First-principles data

## Rb3BiNp2Te6 in #12
HSE06 results
calculated VBM–CBM gap: 2.30 eV

## Y2Cu in Pnma
r2SCAN results
calculated VBM–CBM gap: 0.00 eV

## BaC8 in #70
HSE06 results
calculated VBM–CBM gap: 0.00 eV

## Zn4B2S6O25 in #147
HSE06 results
calculated VBM–CBM gap: 6.98 eV

## CuMnVS4 in #74
HSE06 results
calculated VBM–CBM gap: 0.00 eV

## Cs3NaHg2H8 in P-3m1
HSE06 results
calculated VBM–CBM gap: 3.96 eV

## La8CoIrPd2 in #10
r2SCAN results
calculated VBM–CBM gap: 0.00 eV

## BaNi(PO4)2 in #12
GW (G0W0 from r2SCAN) results
calculated VBM–CBM gap: 2.09 eV

## LaY5Se6 in #12
HSE06 results
calculated VBM–CBM gap: 0.00 eV

## Li2CuI4 in P-42m
r2SCAN+rVV10 results
calculated VBM–CBM gap: 0.43 eV

## WNBr3 in #2
HSE06 results
calculated VBM–CBM gap: 2.18 eV

## Cd2Cl3F in #12
r2SCAN+rVV10 results
calculated VBM–CBM gap: 4.04 eV

## NaCu2AcF8 in #97
HSE06 results
calculated VBM–CBM gap: 5.50 eV

## HfTiCuAu in #99
r2SCAN results
calculated VBM–CBM gap: 0.00 eV

## Co3RhPd in #63
HSE06 results
calculated VBM–CBM gap: 0.00 eV

## TlPdPuS3 in #63
r2SCAN results
calculated VBM–CBM gap: 0.00 eV

## LiEuLuS3 in #12
HSE06 results
calculated VBM–CBM gap: 0.93 eV

## CaYIr2Al in #44
r2SCAN results
calculated VBM–CBM gap: 0.00 eV

## BaLa2GeN4 in #63
HSE06 results
calculated VBM–CBM gap: 1.44 eV

## C20H18I2N2O6Pd in P-1
HSE06 results
calculated VBM–CBM gap: 2.93 eV

## BaCm2F8 in C2/m
HSE06 results
calculated VBM–CBM gap: 7.16 eV

## FeRu2O6 in P42/mnm
HSE06 results
calculated VBM–CBM gap: 0.30 eV

## PbMnO(BO3) in Pnma
HSE06 results
calculated VBM–CBM gap: 2.29 eV

## LaRu2SiP in I4mm
HSE06 results
calculated VBM–CBM gap: 0.00 eV